Calculated properties

SrAu2Sn in No. 194, 119Sn nuclear gamma resonance (NGR) spectrum
functional: r2SCAN meta-GGA
isomer shift at Sn nuclei (CaSnO3 or SnO2 standard): 1.93 mm/s
quadrupolar splitting for Sn: 0.29 mm/s
EFG Vzz (Sn): -3.45 ×10²¹ V/m²
Sn quadrupolar asymmetry parameter ηQ: 0.00

Nb4MoSn2Si in No. 140, 119Sn nuclear gamma resonance (NGR) spectrum
functional: r2SCAN meta-GGA
isomer shift at Sn nuclei (CaSnO3 or SnO2 standard): 1.53 mm/s
quadrupolar splitting for Sn: -0.85 mm/s
EFG Vzz (Sn): 10.2 ×10²¹ V/m²
Sn quadrupolar asymmetry parameter ηQ: 0.24

Y6Pd5Sn in Cmmm, 119Sn Mössbauer spectrum
functional: r2SCAN meta-GGA
isomer shift at Sn nuclei (CaSnO3 or SnO2 standard): 1.91 mm/s
quadrupolar splitting for Sn: 0.36 mm/s
EFG Vzz (Sn): 3.75 ×10²¹ V/m²
Sn quadrupolar asymmetry parameter ηQ: 0.99

Ba2Zn4SnGe3 in No. 115, 119Sn nuclear gamma resonance (NGR) spectrum
functional: r2SCAN meta-GGA
isomer shift at Sn nuclei (CaSnO3 or SnO2 standard): 2.17 mm/s
quadrupolar splitting for Sn: 1.72 mm/s
EFG Vzz (Sn): -20.8 ×10²¹ V/m²
Sn quadrupolar asymmetry parameter ηQ: 0.00

CeNiSnH in No. 62, 119Sn nuclear gamma resonance (NGR) spectrum
functional: r2SCAN meta-GGA
isomer shift at Sn nuclei (CaSnO3 or SnO2 standard): 1.83 mm/s
quadrupolar splitting for Sn: -1.11 mm/s
EFG Vzz (Sn): 13.1 ×10²¹ V/m²
Sn quadrupolar asymmetry parameter ηQ: 0.41

Hf3Ti3Sn in P63/m, 119Sn Mössbauer spectrum
functional: r2SCAN meta-GGA
isomer shift at Sn nuclei (CaSnO3 or SnO2 standard): 1.51 mm/s
quadrupolar splitting for Sn: 0.11 mm/s
EFG Vzz (Sn): -1.27 ×10²¹ V/m²
Sn quadrupolar asymmetry parameter ηQ: 0.03

AgSn2TeSe2 in Cmc21, 119Sn Mössbauer spectrum
functional: r2SCAN+rVV10
isomer shift at Sn nuclei (CaSnO3 or SnO2 standard): 2.97 mm/s
quadrupolar splitting for Sn: 0.47 mm/s
EFG Vzz (Sn): -5.45 ×10²¹ V/m²
Sn quadrupolar asymmetry parameter ηQ: 0.43

Rh5Zn2Sn in No. 139, 119Sn nuclear gamma resonance (NGR) spectrum
functional: r2SCAN meta-GGA
isomer shift at Sn nuclei (CaSnO3 or SnO2 standard): 1.33 mm/s
quadrupolar splitting for Sn: 0.19 mm/s
EFG Vzz (Sn): -2.35 ×10²¹ V/m²
Sn quadrupolar asymmetry parameter ηQ: 0.00